Simulation summary

transition state in the aqueous cleavage of the Zr-N bond of ZrF3-NH2 (a cluster model of the oxidised surface of a nitride of Zr) by acid hydrolysis with H3O⁺, 3 further explicit waters, etchant at 1 mol/L, hydrolysis; at this point: Zr-N breaks and H transfer
functional: ωB97M-V/SMD//B3LYP-D4
WBI of the Zr–N bond to the leaving group: 0.13
q_IAO(central Zr): 1.88 e
intrinsic atomic orbital (IAO) charge of the departing nitrogen: -0.85 e